First-principles data

formula; space group; functional; remark; calculated band gap [eV]
perovskite-type Mn4C; Pm-3m; DFT (PBEsol); doubtful; 0.00